Simulation summary

[DFT (PBEsol)] Y2Ga3Al2N7 (R3m): orientationally averaged effective hole mass (harmonic average) = 0.682 m_0
[GLLB-SC] CaAl2ZrO6 (R32): orientationally averaged effective hole mass (harmonic average) = 1.226 m_0
[DFT-LDA] Sc3AlIn2N6 (C2/m): orientationally averaged effective hole mass (harmonic average) = 0.319 m_0
[r2SCAN meta-GGA] ilmenite-type MnNiO3 (R-3), +4.5% strain along [1-100], no Poisson relaxation (remark: not the ground state; doubtful): orientationally averaged effective hole mass (harmonic average) = 1.856 m_0
[r2SCAN meta-GGA] HfZrTi2O8 (P2), +1.5% uniaxial strain parallel to [010]: orientationally averaged effective hole mass (harmonic average) = 1.623 m_0
[GFN1-xTB (tight binding)] HfSi2N4 (Imma), using the GeSi2N4 cell parameters: orientationally averaged effective hole mass (harmonic average) = 0.776 m_0
[PBEsol+U+D3] CuSO3 (P21/m) (remark: doubtful): orientationally averaged effective hole mass (harmonic average) = 0.898 m_0
[DFT-LDA] gamma-SnF2 (P41212): orientationally averaged effective hole mass (harmonic average) = 1.840 m_0
[DFT (PBEsol)] Mg4Zn3O7 (Cm) (remark: doubtful): orientationally averaged effective hole mass (harmonic average) = 1.391 m_0
[LAK] TiSi2O6 (C2): orientationally averaged effective hole mass (harmonic average) = 2.780 m_0
[mBJ] Zn2SnSiO6 (R3), +2.4% biaxial strain in the (0001) plane, other dimensions held (remark: doubtful): orientationally averaged effective hole mass (harmonic average) = 3.617 m_0
[DFT-LDA] Mg2GeSnO6 (Cc): orientationally averaged effective hole mass (harmonic average) = 4.411 m_0